| compound | case | theory | remark | NQCC C_Q for ¹⁷O [MHz] |
|---|---|---|---|---|
| amorphous InGaZnO4 | O atom (bonded to 1 In and 2 Ga; 3.54 Å from the defect) at interstitial H (charge +1; as a hydroxyl; nearest metals Zn at 2.5 Å, Ga at 2.5 Å, In at 2.6 Å, In at 3.4 Å and In at 3.4 Å) | LAK on r2SCAN geometries | such values missed their lab check; a learned potential made the glass | -3.58 |